Computed values

According to r²SCAN, Sr2ZnPAs (P2_1/m) has a hole effective mass mh* harmonically averaged over directions of 0.221 m0. According to LDA, Li4NCl (R-3m) (+1% equibiaxial strain in (0001)) (remark: doubtful) has a hole effective mass mh* harmonically averaged over directions of 0.959 m0. According to PBEsol, Ba2RhTaO6 (barium rhodium tantalum oxide) (Fm-3m) (remark: doubtful) has a hole effective mass mh* harmonically averaged over directions of 2.009 m0. At the PBEsol level, Li4SrSb2 (R-3m) shows a hole effective mass mh* harmonically averaged over directions of 0.288 m0, a G_VRH of 26.95 GPa, a polycrystalline Young's modulus (Hill) of 63.24 GPa, a c11 of 80.08 GPa and a c12 of 13.32 GPa.